DFT results

crystal, symmetry, system, method, average volume per atom [Å³ per atom]
tetragonal Ir₄Ba₃B₄, "I4/mmm, #139", -, r²SCAN+rVV10, 21.6
wolframite-type TaGaO₄, "P2/c, #13", -, r2SCAN meta-GGA, 10.6
tetragonal Na₅Fe₄As₅O₂₄Se, "I4̄c2, #120", -, r²SCAN+rVV10, 11.6
Cu2Ti5O11, P-1, no spin, r²SCAN+U, 12.9
cubic HgAgTi₆, "Pm3̄, #200", -, r²SCAN+rVV10, 16.9
monoclinic Zn₂CdTe₃, "Cc, #9", -, r²SCAN+rVV10, 30.1
monoclinic Ti₈Rb₇O₂₀, "P2₁/m, #11", -, r2SCAN meta-GGA, 17.2
tetragonal Mo₄P₅, "I4₁md, #109", -, r2SCAN meta-GGA, 14.8